The (001) face of cubic NaAsF₆ (Fm-3m, cubic) (4.0 Å thick) was studied in PBEsol+D3, where its E_vac − E_VBM equals 9.32 eV.
The (100) face of orthorhombic Al₂Ga₃P₂As₃ (Imm2, orthorhombic) (4.0 Å thick) was studied in PBEsol+D3(BJ), where its E_vac − E_VBM equals 5.59 eV.
The (11-20) face of rhombohedral Al₂CTe (R3m, rhombohedral) (5.4 Å thick) was studied in PBEsol, where its E_vac − E_VBM equals 4.39 eV.
The (110) face of tetragonal NbNO (I4₁md, tetragonal) (9.7 Å thick) was studied in PBE, where its E_vac − E_VBM equals 6.29 eV.
A 2D form of monoclinic SnGeSb₄Te₈ (C2/m, monoclinic) (thickness 1 layer) was studied in HSE06@PBE, where its E_vac − E_VBM equals 4.86 eV.
The (100) face of monoclinic Pb₂Si₃C₅ (C2, monoclinic) (3.7 Å thick) was studied in PBE, where its E_vac − E_VBM equals 4.02 eV.
A sheet of Ge2TeSe (Pmc21) (3 layers) was studied in LDA (remark: doubtful), where its E_vac − E_VBM equals 4.36 eV.
A sheet of PtZnO2 (P4/nmm) (1 layer) was studied in LDA, where its E_vac − E_VBM equals 5.95 eV.
Within PBEsol, the (001) surface of GdGaO3 (C2/m) (5.8 Å film) is found to have an E_vac − E_VBM of 6.78 eV.
Within revPBE+D3(BJ), the (11-20) face of rhombohedral Zn₂SSe (R3m, rhombohedral) (7.9 Å thick) is found to have an E_vac − E_VBM of 5.81 eV.
A 2D form of β-GaSe (P6₃/mmc, hexagonal) (2-layer-thick film) was studied in PBE+D3(BJ), where its E_vac − E_VBM equals 5.47 eV. Experimentally, GaSe (phase not stated) has an ionisation energy of 5.4 eV.
Within PBE, a sheet of 1T-HfSe2 (P-3m1) (2 layers) is found to have an E_vac − E_VBM of 5.44 eV.
The (110) face of vacancy-ordered double perovskite PbCs₂Cl₆ (7.7 Å thick) was studied in HSE06@PBE, where its E_vac − E_VBM equals 8.33 eV.
Within optB88-vdW, the (0001) face of trigonal SnO₂ (P3₂21, trigonal) (10.6 Å thick) is found to have an E_vac − E_VBM of 7.02 eV. Measurements on SnO2 (P42/mnm) find an ionisation energy of 7.9 eV.
The (11-20) surface of Al2PSb (P3m1) (8.2 Å film) was studied in LAK, where its E_vac − E_VBM equals 5.29 eV.
Within PBEsol, the (100) face of monoclinic AlIn₂Cu₃O₆ (C2/m, monoclinic) (21.1 Å thick) is found to have an E_vac − E_VBM of 5.70 eV.